Computed values

crystal & system & theory & remark & initial-state ΔBE(O 1s) vs. the O mean in the defect-free film [eV] & initial-state ΔBE(O 1s) vs. the same atom without the defect [eV] \\
\hline
amorphous In-Zn-O with In:Zn = 5:1 & O atom (bonded to 3 In and 1 Zn; 3.83 Å from the defect) at interstitial H (charge +1; as a hydroxyl; nearest metals In at 2.5 Å, In at 2.6 Å, In at 2.7 Å, In at 2.8 Å and In at 3.2 Å) & r²SCAN & not checked against measurements; a learned potential made the glass; without the cell's charged background, about 0.2 eV higher per unit of positive charge; with the core hole its sign may differ & -0.08 & 0.12 \\
amorphous phase of In-Ga-Zn-O with 3:2:1 cation stoichiometry & O atom (bonded to 2 In, 1 Ga and 1 Zn; to 2 In and 1 Ga without the defect; 3.01 Å from the defect) at an O vacancy holding one H (charge +1; as H on metal; the missing O was bonded to 1 In, 1 Ga and 1 Zn; nearest metals Ga at 1.8 Å, In at 2.1 Å, Zn at 2.3 Å, Ga at 3.1 Å and In at 3.7 Å) & r²SCAN & not checked against measurements; a learned potential made the glass; without the cell's charged background, about 0.2 eV higher per unit of positive charge; with the core hole its sign may differ & 0.03 & 0.21 \\
amorphous phase of In-Ga-Zn-O with 3:1:2 cation stoichiometry & O atom (bonded to 1 In and 3 Zn; 3.04 Å from the defect) at an O vacancy holding one H (charge +1; as H on metal; the missing O was bonded to 1 In and 2 Zn; nearest metals Zn at 1.9 Å, Zn at 2.0 Å, In at 2.1 Å, In at 3.3 Å and Ga at 3.4 Å) & r²SCAN & not checked against measurements; a learned potential made the glass; without the cell's charged background, about 0.2 eV higher per unit of positive charge; with the core hole its sign may differ & -0.36 & 0.17 \\
amorphous Ga-Zn oxide (Ga:Zn = 2:1) & O atom (bonded to 3 Ga; 2.57 Å from the defect) at an O vacancy with one H 3.6 Å away (charge -1; as H on metal; the missing O was bonded to 2 Ga and 1 Zn; the metals nearest to the vacant site are Ga at 1.5 Å, Ga at 1.6 Å, Zn at 2.1 Å, Ga at 3.2 Å and Ga at 3.2 Å) & r²SCAN & not checked against measurements; a learned potential made the glass; metals trap two of the electrons; includes a lasting rearrangement of the glass; without the cell's charged background, about 0.2 eV higher per unit of positive charge; with the core hole its sign may differ & 0.39 & -0.10 \\